Calculated properties

## gas-phase oxidative addition of CH4 to IrCl3 to form IrH(CH3)Cl3
r²SCAN-D4 on a saddle from the learned potential OrbMol-v2 results
remark: not checked against measurements; DFT didn't confirm this saddle; strong spin-orbit coupling is left out
transition-state energy without ZPE or thermal corrections vs. the free reactants (singlet route, step 1 of 2): 47.8 kJ mol⁻¹
transition-state energy without ZPE or thermal corrections vs. the free reactants (singlet route, step 2 of 2): 56.6 kJ mol⁻¹

## the gas-phase oxidative addition Mo(CO)5 + GeH4 → MoH(GeH3)(CO)5
ωB97M-V on a saddle from the learned potential OrbMol-v2 results
remark: not checked against measurements; DFT didn't confirm this saddle
transition-state energy without ZPE or thermal corrections vs. the free reactants (singlet route, step 2 of 2): 196.9 kJ mol⁻¹

## the gas-phase oxidative addition Ru(PhEt) + CH4 → RuH(PhEt)(CH3), PhEt: ethylbenzene
r²SCAN-D4 on a saddle from the learned potential OrbMol-v2 results
remark: not checked against measurements; DFT didn't confirm this saddle
transition-state energy without ZPE or thermal corrections vs. the free reactants (singlet route, step 1 of 2): 90.5 kJ mol⁻¹
transition-state energy without ZPE or thermal corrections vs. the free reactants (singlet route, step 2 of 2): 6.4 kJ mol⁻¹

## the gas-phase insertion Ti(CH3)Cl3 + SiCl2 → Ti(SiCl3)(CH3)Cl2
PW6B95-D3(BJ) on a saddle from the learned potential OrbMol-v2 results
remark: not checked against measurements; DFT didn't confirm this saddle
electronic energy of the singlet transition state relative to the separated reactants: -24.1 kJ mol⁻¹